DFT results

We ran r2SCAN+rVV10 on PhSH adsorbed on Ru(0001), with a quarter layer of O in hcp hollows (2×2) (undissociated, 0.99 molecules/nm²) (remark: at best metastable, as a reacted form is lower in r2SCAN+rVV10) and found that its shortest adsorbate–surface S–Ru distance is 2.40 Å, its shortest hydrogen bond donated by the adsorbate's S-H group, H···O distance is 2.22 Å, its largest adsorption-induced change in S-C bond length is 0.018 Å and its largest adsorption-induced change in S-H bond length is 0.012 Å.